Ru2NiAl3 in P4/mmm by r2SCAN (remark: without LO-TO splitting) → highest optical phonon frequency at Γ 357 1/cm